Calculated properties

triclinic PbAgBr3 (#1) was studied in DFT (PBEsol), where its ω_max(Γ) of the simulation cell equals 157.6 cm-1.
Within r2SCAN+D3(BJ), PtS2 (P63mc) is found to have an ω_max(Γ) of the simulation cell of 348.5 cm-1.
Within DFT-LDA, tetragonal strontium thiogallate (SrGa2S4) (#97) is found to have an ω_max(Γ) of the simulation cell of 412.2 cm-1.
orthorhombic InZnAgZr (#35) was studied in MACE-MPA-0 (machine-learned potential), where its ω_max(Γ) of the simulation cell equals 160.8 cm-1.
triclinic ordered Ta0.5Nb0.5P2 (#1) was studied in DFT (PBEsol), where its ω_max(Γ) of the simulation cell equals 444.0 cm-1.
Within DFT (PBEsol), rhombohedral copper scandium oxide is found to have an ω_max(Γ) of the simulation cell of 692.9 cm-1.
Within DFT (PBEsol), tetragonal iron dioxide (FeO2) (#102) (+1.6% uniaxial deformation along [100], cell otherwise fixed) is found to have an ω_max(Γ) of the simulation cell of 737.6 cm-1, a largest single-site spin moment (m_max) of 1.421 Bohr magnetons, an E(ε) − E(0) of 1.968 meV atom⁻¹ and an axial stress under uniaxial loading (tensile positive) of 4.528 GPa.
Within r2SCAN meta-GGA, cubic ordered Mg0.75Cd1.25C (#215) is found to have an ω_max(Γ) of the simulation cell of 472.4 cm-1.
tetragonal Li2BrClF8 (#81) was studied in r2SCAN meta-GGA, where its ω_max(Γ) of the simulation cell equals 576.8 cm-1 and its LiBrF4–LiClF4 mixing energy (I-4 endmembers as reference) equals 1.476 meV atom⁻¹.
orthorhombic Rb2PN5 (#69) was studied in r2SCAN meta-GGA, where its ω_max(Γ) of the simulation cell equals 2083 cm-1 and its RbN3–RbP3 mixing energy (I4/mcm endmembers as reference) equals 85.84 meV atom⁻¹.
orthorhombic Y2SeSCl2 (#25) was studied in r2SCAN+D3(BJ), where its ω_max(Γ) of the simulation cell equals 279.7 cm-1 and its YSCl–YSeCl mixing energy (Pmmn endmembers as reference) equals 10.04 meV atom⁻¹.
Ag3ScCl6 (R-3) was studied in r2SCAN+D3(BJ)-ATM, where its ω_max(Γ) of the simulation cell equals 293.0 cm-1.